DFT results

Ag at the Σ5 (210)[001] symmetric tilt grain boundary in fcc Cu (substituted for Cu, areal solute concentration 1.17 atoms/nm²) was studied in DFT-r2SCAN, where its shortest Ag-Cu distance equals 2.68 Å, its Bader charge of the Ag solute equals -0.11 e and its expansion normal to the boundary, relative to the clean one equals 0.07 Å.